Simulation summary

solid Cr(C10H10)(CO)3 (C10H10 has SMILES CC1=Cc2ccccc2C1) (molecular crystal, space group P212121, 4 formula units per primitive cell) was studied in rev-vdW-DF2, where its mean Cr–C bond distance equals 2.100 angstrom, its minimum intermolecular O–H distance equals 2.39 angstrom, its minimum intermolecular C–H distance equals 2.67 angstrom, its smallest intermolecular H–H separation equals 2.26 angstrom and its minimum intermolecular Cr–O distance equals 4.35 angstrom.